Computed values

1. TiRu3Al2, thin (010)-oriented layer, film thickness ~13 Å, {110}-oriented with respect to the parent cubic axes, Ag in place of the outermost Al: HSE03 theoretical band gap Eg 0.00 eV
2. LaSc5Al4 (P4/mmm), Ba dopant on a La site, 1 of 4 replaced: HISS density of states within about 0.4 eV of the Fermi energy 0.448 states/eV per atom